Computed values

AlB4N5 in Imm2, #44; GGA-PBEsol; transverse speed of sound in a polycrystal: 8.753 km/s; elastic Debye temperature: 1524 K
copper(III) fluoride in C2/m, #12; r2SCAN+D3(BJ) (remark: without LO-TO splitting); top optical phonon: 518 cm-1
CaAl2Se4 in I-42m, #121; GGA-PBEsol; lowest optical phonon at the zone centre (negative if imaginary): 69.86 cm⁻¹
MnAl in P4/mmm, at 10 GPa; rVV10; density of states within about 0.2 eV of the Fermi level: 0.978 states/eV per atom; mean Fermi velocity: 2.872 10⁵ m/s; spin polarisation near the Fermi level: -81.45 %; largest spin moment on one atom: 1.757 μB; vs observed: MnAl (τ, P4/mmm) at ambient pressure: ordered moment 1.94 μB (for Mn)
KNa3C4N4 in Pm, #6; r2SCAN+D4; mean electron mass: 1.79 m_e
TiZr2V in F-43m; DFT-LDA; density of states within about 0.2 eV of the Fermi level: 2.033 states/eV per atom; mean Fermi velocity: 2.744 10⁵ m/s; spin polarisation near the Fermi level: -7.24 %; largest spin moment on one atom: 1.164 μB
dicobalt silicide in Fm-3m, #225, +2% biaxial strain parallel to (001); PET-OMat-S (machine-learned potential) (remark: without LO-TO splitting); top optical phonon: 403 cm-1
In2Al2AsSb3 in Pmm2, #25; GGA-PBEsol; lowest optical phonon at the zone centre (negative if imaginary): 39.58 cm⁻¹